r²SCAN+rVV10 run on triclinic Sm(NH2SO3)3·H2O (space group P-1) finished: nearest neighbours (H–O) = 0.98 Å, nearest neighbours (N–H) = 1.02 Å, nearest neighbours (S–O) = 1.44 Å, nearest neighbours (Sm–O) = 2.34 Å
r²SCAN+rVV10 run on orthorhombic CdCs2Br3Cl (space group Immm) finished: nearest neighbours (Cd–Cl) = 2.65 Å, nearest neighbours (Cd–Br) = 2.74 Å, nearest neighbours (Cs–Br) = 3.58 Å